Task: estimate the r2SCAN shifted to the HSE06 gap result for KCe2CuS5 (I4/mcm).
Answer: refractive index at long wavelengths 3.57, electronic permittivity 12.8, refractive index at 589 nm 2.50, birefringence at long wavelengths 0.112, birefringence at 589 nm 0.310 and onset of direct absorption at 1 per μm 1.02 eV

Q: What does r2SCAN shifted to the HSE06 gap give for orthorhombic Rh2 Sb2 Sc1 Ta1 (Pmn2_1)?
A: The refractive index at long wavelengths is 3.88, the electronic permittivity is 15.0, the refractive index at 589 nm is 5.15, the birefringence at long wavelengths is 0.012, the birefringence at 589 nm is 0.092 and the onset of direct absorption at 1 per μm is 1.96 eV.

Task: estimate the r2SCAN+rVV10 shifted to the HSE06 gap result for triclinic C11H12N2O4S (P-1).
Answer: refractive index at long wavelengths 1.75, electronic permittivity 3.07, refractive index at 589 nm 1.80, birefringence at long wavelengths 0.262, birefringence at 589 nm 0.306 and Abbe number 22

Q: What does r2SCAN+U shifted to the HSE06 gap give for orthorhombic Co1 F11 Sn2 (Ibam)?
A: The refractive index at long wavelengths is 1.55, the electronic permittivity is 2.41, the refractive index at 589 nm is 1.58, the birefringence at long wavelengths is 0.062, the birefringence at 589 nm is 0.074 and the Abbe number is 25.